Formula & Theory & Remark & Reaction energy (each species adsorbed separately) [eV] \\
\hline
Al(N(CH$_3$)$_2$)Cl$_2$* decomposition to Al(N(CH$_3$)$_2$)Cl* + Cl* over the Al/Rh-terminated (110) surface of RhAl & optB88-vdW//rev-vdW-DF2 & this method puts whole depositions too far uphill & -0.08 \\